Fe3 O12 P3 Sr1 (Imma) by r2SCAN+U → shear modulus μ 58 GPa, Young's modulus (Y) 149 GPa
Lu8 N6 Zr7 (P-31m) by r²SCAN → net spin moment 0.00 μB/atom
Ge1 Hf3 Si5 (Cmcm), (133)-oriented surface by r²SCAN → surface formation energy 1.51 J/m2
CuMo2N3 (P-6m2), compare: mixture by RPBE → V0 (RPBE) 11.00 Å3/atom, E_form (GGA-RPBE) -0.154 eV atom⁻¹
Nb3 S4 Ti2 (C2/m) by PBEsol → shear modulus μ 78 GPa, Young's modulus (Y) 193 GPa
C3 Y4 (I-43d) by r²SCAN → net spin moment 0.00 μB/atom
B1 F5 Ni1 (P-1) by r2SCAN+U+rVV10 → bulk modulus 33 GPa
CdIn2GeN4 (I-42m) by r²SCAN → formation energy -0.09 eV atom⁻¹
ordered Mg0.75Cd0.25O (I4/mmm) by HSE06 → calculated direct band gap 4.70 eV, calculated E_gap with SO coupling 2.79 eV
Bi7 Pd1 Zr3 (Pnma) by r²SCAN → crystal density 10.70 g/cm^3, cohesive energy per atom 3.71 eV atom⁻¹, DOS at EF 0.34 per eV per atom
Ga5 N1 O6 (C2/m) by G0W0@r2SCAN → offset of the lowest direct bandgap above the fundamental bandgap in one-shot GW before excitonic corrections 0.03 eV
Ru1 S1 Sb1 (P21) by r2SCAN+rVV10 → shear modulus μ 93 GPa, Young's modulus (Y) 228 GPa